First-principles data

Calculations on La4BiTe2Se (P2/m) with r²SCAN+rVV10 yield a Fermi-level DOS projected onto Se 4p orbitals (per eV per Se atom) of 0.040.
With r2SCAN meta-GGA, we obtain for Rh2Na2GeS6 (C2/m) an effective mass of electrons of 0.97 m0.